Simulation summary

PBE+D3 run on rock-salt LuSe (space group Fm-3m) finished: D(E) averaged from about 0.2 eV below to about 0.2 eV above EF = 0.470 states/eV per atom, avg. Fermi velocity vF = 8.700 10⁵ m/s
r2SCAN meta-GGA run on Sn₂SiGe₃ (space group P3m1, trigonal) finished: D(E) averaged from about 0.4 eV below to about 0.4 eV above EF = 0.054 states/eV per atom
DFT-LDA run on AlGaIn₄N₆ (space group P3m1, trigonal), neutral lithium interstitial (Liᵢ), 36 atoms per supercell finished: maximum host-atom displacement = 0.141 Å
DFT (PBE) run on Al₂CS (112̄0) surface (space group R3m, rhombohedral), t_film = 3.5 Å finished: avg. NN distance rNN = 2.011 Å, distance between the top and bottom atomic planes of the slab = 2.360 Å, minimum nearest-neighbour distance = 1.922 Å
DFT (PBEsol) run on Al2In2P2AsSb (space group Pmm2) (remark: doubtful) finished: one-third of the trace of the high-frequency dielectric tensor = 11.56, directionally averaged long-wavelength refractive index = 3.400
MS2 run on Pb₂GeSi₃C₃Sn₃ (space group Cm, monoclinic) (remark: doubtful) finished: D(E) averaged from about 0.4 eV below to about 0.4 eV above EF = 0.224 states/eV per atom
r2SCAN+D3(BJ) run on Sb3GaSe4Te2 (space group Cm) finished: average layer-to-layer distance = 9.680 Å
DFT (PBEsol) run on RhGe (rhodium germanide), (100)-oriented film, ~9 Å thick, outermost Ge replaced by Si finished: computed E_gap = 0.00 eV
MACE-MPA-0+D3(BJ) (machine-learned potential) run on Sb₂Te₃ (antimony telluride) (space group R3̄m, rhombohedral), two-dimensional structure, 2 ML finished: cleaving energy = 0.51 J/m^2
DFT (PBE) run on W₄Ti (001) surface (space group C2/m, monoclinic), t_film = 8.2 Å finished: D(E) averaged from about 0.2 eV below to about 0.2 eV above EF = 0.938 states/eV per atom
PET-OMat-S (machine-learned potential) run on Bi2Ta3NbGe4Sb2 (space group I4mm) finished: Hill-averaged shear modulus GH = 69.68 GPa, isotropic Young's modulus in the Voigt–Reuss–Hill (VRH) scheme = 175.5 GPa, max. Γ phonon freq. (computed cell) = 238.9 cm^-1, mixing energy relative to BiNb₂Ge₂Sb and BiTa₂Ge₂Sb in the P4mm structure = -3.060 meV/atom, polycrystalline Poisson's ratio ν (Hill average) = 0.259, polycrystalline longitudinal sound velocity = 4.431 km s⁻¹
DFT (PBE) run on MgIn2TiN4 (space group P-6m2), (11-20) surface, 8.8 Å film (remark: doubtful: it includes the strain energy of another functional's geometry) finished: specific surface energy = 1.23 J/m^2